Computed values

Q: What does rVV10 give for ZrSnPtS<sub>6</sub> (P3m1)?
A: The volume is 22 Å³ per atom.

Q: What does PBEsol give for Zn2Cd4SeTe5 (P3m1) (-1.5% biaxial strain in the (0001) plane)?
A: The volume is 30 Å³ per atom.